First-principles data

the reaction Ru(CH2CHCHCH2)(CO)3(g) + 4 O2(g) → Ru(s) + 4 CO2(g) + 3 CO(g) + 3 H2(g) was studied in RPBE//rev-vdW-DF2 (remark: this method missed its lab check, putting depositions too far uphill), where its reaction energy (electronic) equals -13.44 eV, its reaction free energy ΔG(T = 200 °C, p_i = 1 bar for each gas) equals -16.99 eV, its reaction free energy ΔG(T = 300 °C, p_i = 1 bar for each gas) equals -17.61 eV and its reaction free energy ΔG(T = 400 °C, p_i = 1 bar for each gas) equals -18.23 eV. the gas-phase dissociative ionization e⁻ + Hf(MeCp)Me → HfMe + MeCp⁺ + 2 e⁻ was studied in r2SCAN-D4//ωB97X-D3(BJ) (remark: not checked against measurements; a ground state's spin is unsure), where its thermochemical reaction threshold ΔE(0 K) equals 12.13 eV. the (101) surface of rutile (P42/mnm) TiO2 (bare, lowest termination found) was studied in r2SCAN+rVV10 (remark: not checked against measurements), where its surface energy equals 1.47 J/m². the aqueous complexation reaction [FeF(H2O)5]⁺ + F⁻ = [FeF2(H2O)4]⁰ + H2O was studied in LC-ωPBE-D3(BJ)/SMD//B3LYP-D4 with no outer waters (remark: the same calculation in ωB97M-V/SMD missed its lab check; the method's mean absolute error on like measurements is 8.8 log units), where its base-10 logarithm of the binding constant K at 25 °C equals 12.0. the gas-phase reaction Al(N(CH3)2)Cl2 → AlHCl2 + CH3NCH2 was studied in rev-vdW-DF2//PBE0-D3(BJ) (remark: the same calculation in ωB97M-V missed its lab check on main-group barriers; the saddle lies below the separated products), where its activation enthalpy at 298 K (one step) equals 144.0 kJ/mol. Within LAK, V_O in a TiN(001)/m-HfO2(010)/TiN(001) stack (distance to the outermost electrode plane 6.9 Å, interface 1, in HfO2 (monoclinic), coordination 4 Hf, sheet density 9.4×10¹³ cm⁻²) (remark: one site in one model; not checked against measurements) is found to have a defect formation energy, E_F set by the metal electrode, μ from the total energy of the O2 molecule of 6.48 eV, a scavenging reaction energy, this site's O to an inner N site of the electrode with the N pushed interface-ward or into the interface, negative if favorable of 6.74 eV, a ΔE(O at this site + existing V_N in electrode → O on the N site), negative if downhill of 2.04 eV and a reaction energy for moving this site's oxygen atom to the nearer interface (negative = exothermic) of -0.06 eV. An O atom (bonded to 3 Ga; 3.16 Å from the defect) (the lower in coupling of 2 such) at interstitial H (charge +1; as a hydroxyl; nearest metals Ga at 2.5 Å, Ga at 2.5 Å, Zn at 2.6 Å, Zn at 2.9 Å and Ga at 3.1 Å) in amorphous oxide of Ga and Zn in the atomic ratio 5:1 was studied in r2SCAN (remark: such values missed their lab check; a learned potential made the glass), where its ¹⁷O NMR quadrupolar coupling parameter C_Q equals 3.51 MHz and its η (EFG) equals 0.81. Within r2SCAN, the Σ9 (221)[1-10] symmetric tilt grain boundary in diamond-cubic Ge is found to have a largest interstitial site radius, taken to the nearest atomic centre rather than the atom's surface of 2.74 Å. the gas-phase dissociative electron attachment e⁻ + LiH → Li + H⁻ was studied in B2GP-PLYP-D3(BJ)//ωB97X-D3(BJ) (remark: not checked against measurements), where its thermochemical reaction threshold ΔE(0 K) equals 1.75 eV. the gas-phase dissociative ionization e⁻ + Zn(vinyl)2 → Zn(vinyl) + C2H3⁺ + 2 e⁻ was studied in B2GP-PLYP-D3(BJ)//ωB97X-D3(BJ) (remark: not checked against measurements), where its thermochemical reaction threshold ΔE(0 K) equals 12.08 eV. A C atom (in C3H9Si; bonded to 3 H and Si; one of 3 alike) of the adsorbed product of the step O-H* + SiMe3(NMe2) → O-SiMe3* + HNMe2 on amorphous HfO2 with 6.7 OH groups/nm² (surface coverage 0.84 nm⁻²) was studied in PBEsol ΔSCF on r2SCAN+rVV10 geometries (remark: its lab check passed, but had no case like this; one small patch, and a learned potential made the glass; the product may have lower forms), where its C 1s XPS peak position on a binding-energy scale zeroed at the adsorbate-free surface's vacuum level and calibrated with one measured line equals 288.51 eV. gaseous Ti2(C6H15NSi)2(NMe2)4 in the saturated vapor over solid Ti2(C6H15NSi)2(NMe2)4 (C6H15NSi has SMILES CC[Si]([N-2])(CC)CC) (P21/c phase, molecular solid, 2 formula units in each primitive cell) was studied in rev-vdW-DF2 (remark: this method missed its lab check on differences between like compounds; melting and decomposition are ignored; this method overstates metal-organics' vapor pressures, on average over tenfold; this functional's sublimation energies depend on the pseudopotentials), where its vapour-phase mole fraction at the temperature where the vapour pressure reaches 1 Torr equals 1. Si_ad on Si-terminated C54-TiSi2(011) (top atoms shifted to the lowest form found in the cut's own cell, with a the shortest axis and c the longest) was studied in RPBE + transition-state theory with r2SCAN vibrations (remark: the same calculation in r2SCAN missed its lab check on pure metals' adatoms; its lowest form is Si vacancy plus 2 × Si adatom; a lower path may exist; this form of the face wouldn't be stable in equilibrium), where its log10 D of the defect itself, not weighted by its concentration, in cm²/s at 300 °C along [-100] equals -8.5. Within RPBE at r2SCAN's lattice, Li replacing In (LiIn) in bixbyite indium oxide (charge state -2, C2 symmetry) is found to have a mean separation of the defect's lithium atom from 2 neighbouring oxygen atoms of 2.044 Å. Interstitial C in wurtzite AlN (P63mc) (charge +3, spin 1/2, about C3v symmetry, nucleus: N with 1 C at 1.47 Å and 3 Al at 1.94 to 2.01 Å, 1.47 Å from the atom with the most spin, mean of 3 alike) was studied in PBEsol on HSE06 geometries (remark: this charge is never the stable one; a lower, rearranged state exists), where its ¹⁴N isotropic hyperfine coupling constant equals 8.17 MHz, its dipolar hyperfine coupling T of ¹⁴N (A∥ = A_iso + 2T) equals 4.65 MHz, its ¹⁴N NQCC equals 3.22 MHz and its Voronoi spin population of the atom equals 0.092 electrons. Within rev-vdW-DF2, atomic H adsorbed on Al-terminated θ-CuAl2(001) precovered with 8.2 CH3 per nm² (1.46 nm² cell) is found to have an adsorbate net charge from Bader charge analysis of -0.85 e, a work function change upon adsorption, ΔΦ of 0.07 eV and a highest harmonic wavenumber of the adsorbate of 1705 cm^-1.